compound  case  functional  remark  (+1/0) charge transition level above the VBM of amorphous InGa<sub>3</sub>Zn<sub>2</sub>O<sub>8</sub> [eV]  trap level (+1/0) below E<sub>C</sub> of a-InGa<sub>3</sub>Zn<sub>2</sub>O<sub>8</sub> [eV]  (+1/0) charge transition level above the VBM of amorphous HfO<sub>2</sub> [eV]  trap level (+1/0) below E<sub>C</sub> of a-HfO<sub>2</sub> [eV]
interstitial-type O defect near the boundary of non-crystalline HfO<sub>2</sub> on non-crystalline InGa<sub>3</sub>Zn<sub>2</sub>O<sub>8</sub>  1.0 Å deep in amorphous InGa<sub>3</sub>Zn<sub>2</sub>O<sub>8</sub> measured from interface 2, +2 state with 1 Hf, 1 In and 2 O neighbours, -2 state with 2 Hf and 1 In neighbours  HSE06  one site in one model; this method missed its lab check  1.03  1.83  0.94  4.62